Simulation summary

Task: estimate the DFT-r2SCAN result for BaSr5O6 (C2/m).
Answer: constant-volume specific heat capacity at 298 K 0.404 kJ/(kg K)

Q: What does DFT-r2SCAN give for ZnMgNI (Pnma)?
A: The upper limit of the phonon spectrum is 739 cm-1, the maximum longitudinal phonon frequency at the Gamma point is 739 cm-1, the mean vibrational frequency is 257 cm-1, the Debye temperature from the mean phonon frequency is 492 K, the largest gap in the vibrational density of states (VDOS) is 89 cm-1 and the zero-point vibrational energy is 47.7 meV/atom.

Q: What does DFT-r2SCAN give for GaMg2SbN4 (Pmn21) (calculated at 300 K)?
A: The a-axis phonon thermal conductivity κ_ph is 77 W m-1 K-1, the b-direction phonon thermal conductivity k_ph is 48 W m-1 K-1 and the lattice part of the thermal conductivity along c is 63 W m-1 K-1.

Task: estimate the HSE06+SOC result for holes in Cd2SO6H2 (C2/c).
Answer: S (300 K, doping 1e+18 cm⁻³) 616 uV/K, S (300 K, doping 1e+19 cm⁻³) 419 uV/K, S (300 K, doping 1e+20 cm⁻³) 229 uV/K and S (300 K, doping 1e+21 cm⁻³) 85 uV/K

Task: estimate the r2SCAN+rVV10 and r2SCAN result for NbOCl3 (P-421m).
Answer: largest longitudinal piezoelectric stress constant 0.01 C m⁻², largest longitudinal piezoelectric charge coefficient 0.4 pC/N, largest shear piezoelectric strain coefficient 2.2 pC/N, hydrostatic charge coefficient d_h (absolute value) 0.0 pC/N, maximum longitudinal g coefficient 7.2 mV m/N and maximum k_t² 0.0 %

Task: estimate the DFT-HSE06 result for Ca2ScWO6 (P21/c).
Answer: ε_∞ 4.63, refractive index (RI) 2.15, optical anisotropy Δn 0.065, reflectance R (hν < E_g) 0.134 and electronic dipole polarizability 15.8 Å³ per formula unit

Q: What does r2SCAN+SOC give for cristobalite-like GeSe2 (I-42d)?
A: The Seebeck tensor component S_aa at 900 K without doping is -246 uV/K and the intrinsic c-axis thermopower at 900 K is -430 uV/K.

Q: What does r2SCAN+rVV10 and r2SCAN give for ZnInAlTeSe3 (P1)?
A: The largest longitudinal piezoelectric stress constant is 0.23 C m⁻², the largest longitudinal piezoelectric charge coefficient is 3.5 pC/N, the largest shear piezoelectric strain coefficient is 6.0 pC/N, the hydrostatic charge coefficient d_h (absolute value) is 0.3 pC/N, the maximum longitudinal g coefficient is 39.5 mV m/N and the maximum k_t² is 0.7 %.

Task: estimate the r2SCAN+rVV10 result for Ca5GeBr12 (C2/m) (calculated at 300 K).
Answer: lattice thermal conductivity along the a axis within a single 100 nm grain 1.9 W m-1 K-1, intragrain lattice thermal conductivity along b for a grain size of 100 nm 1.8 W m-1 K-1 and κ_L ∥ c (within one 100 nm grain) 0.41 W m-1 K-1

Task: estimate the DFT-r2SCAN result for VO2F (Cc) (calculated at 300 K).
Answer: median speed of the phonons responsible for heat conduction along the easiest heat-flow direction 2.9 km/s and median τ of heat-carrying phonons along the κ_max direction 2.0 ps

Task: estimate the DFT-r2SCAN result for CuCNH2S2 (P212121) (remark: signs depend on the cell's orientation).
Answer: second-harmonic generation coefficient d14 -0.69 pm/V

Q: What does DFT-r2SCAN give for Ca2RuSbO6 (P21/c)?
A: The averaged Ca self-IFC is 132 N/m, the averaged Ru self-IFC is 401 N/m, the averaged Sb self-IFC is 533 N/m and the averaged O self-IFC is 190 N/m.

Task: estimate the DFT-r2SCAN result for orthorhombic ZnGeN2.
Answer: n_a 2.345, refractive index for light polarized along the b axis 2.336 and index of refraction for c-polarized light 2.368
When ZnGeN2 (Pna21) is measured, the refractive index is 2.34 (film, at 632.8 nm, in the basal plane, TM guided mode, assumed to be n_y) and the refractive index is 2.46 (film, at 632.8 nm, along c, ellipsometry).

Task: estimate the DFT-r2SCAN result for RuRh2Ba3O9 (R3m).
Answer: d_NN(Ru–O) 1.94 Å, d_NN(Rh–O) 2.00 Å and d_NN(Ba–O) 2.86 Å

Task: estimate the HSE06+SOC result for AlLaGe (I41md).
Answer: thermopower S (undoped, T = 300 K) -9 uV/K, thermopower S (undoped, T = 600 K) 4 uV/K and thermopower S (undoped, T = 900 K) 6 uV/K

Q: What does r2SCAN+rVV10 give for NbMnS5 (P21/m) (remark: has imaginary modes; without LO-TO splitting)?
A: The top zone-centre optical mode is 540 cm-1.

Q: What does r2SCAN+SOC give for electrons in Na2BO3H (Pnma)?
A: The S (300 K, doping 1e+18 cm⁻³) is -410 uV/K, the S (300 K, doping 1e+19 cm⁻³) is -219 uV/K and the S (300 K, doping 1e+20 cm⁻³) is -71 uV/K.

Task: estimate the HSE06+SOC result for electrons in ZnP4 (P41212).
Answer: S (600 K, doping 1e+18 cm⁻³) -708 uV/K, S (600 K, doping 1e+19 cm⁻³) -510 uV/K, S (600 K, doping 1e+20 cm⁻³) -315 uV/K and S (600 K, doping 1e+21 cm⁻³) -140 uV/K

Q: What does PBEsol+SOC give for L21 SnNi2Mg?
A: The ω_p is 6.4 eV, the Fermi-surface rms of the electron group velocity is 0.68 ×10⁶ m/s, the D(E_F) including both spins is 0.48 per eV per atom, the total e–ph coupling constant is 0.31, the transport EPC parameter is 0.35 and the median phonon energy weighted by α_tr²F(ω)/ω is 13 meV.

Task: estimate the r2SCAN+SOC result for electrons in monoclinic ScOF (P21/c).
Answer: S (900 K, doping 1e+18 cm⁻³) -855 uV/K, S (900 K, doping 1e+19 cm⁻³) -657 uV/K, S (900 K, doping 1e+20 cm⁻³) -459 uV/K and S (900 K, doping 1e+21 cm⁻³) -263 uV/K

Task: estimate the DFT-r2SCAN result for ZnCN2 (R-3m) (calculated at 300 K).
Answer: frequency below which phonons contribute 50% of κ_L 77 cm-1 and frequency below which phonons contribute 90% of κ_L 236 cm-1

Q: What does r2SCAN+rVV10 and r2SCAN give for HgBeTe2 (Pmc21) (remark: signs depend on the cell's orientation)?
A: The piezoelectric modulus d15 is -3.3 pC/N, the piezoelectric modulus d24 is -4.5 pC/N, the piezoelectric modulus d31 is -0.6 pC/N, the piezoelectric modulus d32 is -0.8 pC/N and the piezoelectric modulus d33 is 0.3 pC/N.

Task: estimate the r2SCAN+rVV10 result for Ag2CdSnS4 (Pmn21).
Answer: E_form -0.44 eV/atom
As measured, Ag2CdSnS4 (phase not stated) has a formation enthalpy of -383.3 kJ/mol (298 K).

Q: What does DFT-r2SCAN give for PtSrGe3 (I4mm)?
A: The superconducting pairing gap is 0.073 meV, the London penetration depth λ_L is 50 nm, the coherence length is 1600 nm, the phonon-enhanced Sommerfeld coefficient is 4.9 mJ/(K² mol of formula units), the D(E_F) including both spins is 0.29 per eV per atom and the ω_p is 4.8 eV.

Q: What does HSE06+SOC give for holes in Si(PO4)(OH) (C2/c)?
A: The S (900 K, doping 1e+18 cm⁻³) is 798 uV/K, the S (900 K, doping 1e+19 cm⁻³) is 600 uV/K, the S (900 K, doping 1e+20 cm⁻³) is 402 uV/K and the S (900 K, doping 1e+21 cm⁻³) is 208 uV/K.

Task: estimate the DFT-r2SCAN result for Ba2Sc2O5 (Ima2) (remark: signs depend on the cell's orientation).
Answer: second-harmonic generation coefficient d33 3.05 pm/V, second-harmonic generation coefficient d31 -2.17 pm/V and second-harmonic generation coefficient d32 -1.89 pm/V

Q: What does DFT-r2SCAN give for MgGeP2 (I-42d) (calculated at 600 K)?
A: The frequency below which phonons contribute 50% of κ_L is 62 cm-1 and the frequency below which phonons contribute 90% of κ_L is 148 cm-1.

Task: estimate the DFT-HSE06 result for Ca2PbSi3O9 (P-1).
Answer: ε_∞ 3.03, refractive index (RI) 1.74, optical anisotropy Δn 0.068, reflectance R (hν < E_g) 0.073 and electronic dipole polarizability 19.0 Å³ per formula unit

Task: estimate the DFT-r2SCAN result for CuY3SiS7 (P63) (calculated at 600 K).
Answer: cutoff frequency for 50% of the phonon heat transport in 100 nm grains 51 cm-1 and cutoff frequency for 90% of the phonon heat transport in 100 nm grains 129 cm-1

Q: What does DFT-r2SCAN give for Al2Cu2TeSe3 (C2)?
A: The upper limit of the phonon spectrum is 374 cm-1, the maximum longitudinal phonon frequency at the Gamma point is 374 cm-1, the mean vibrational frequency is 178 cm-1, the Debye temperature from the mean phonon frequency is 342 K, the largest gap in the vibrational density of states (VDOS) is 114 cm-1 and the zero-point vibrational energy is 33.2 meV/atom.

Q: What does DFT-HSE06 give for SrBaNF (R3m)?
A: The ε_∞ is 4.40, the refractive index (RI) is 2.10, the optical anisotropy Δn is 0.291, the reflectance R (hν < E_g) is 0.125 and the electronic dipole polarizability is 10.5 Å³ per formula unit.

Q: What does r2SCAN+U give for NiMgLa2O6 (R-3) (calculated at 600 K)?
A: The cutoff frequency for 50% of the phonon heat transport in 100 nm grains is 109 cm-1 and the cutoff frequency for 90% of the phonon heat transport in 100 nm grains is 426 cm-1.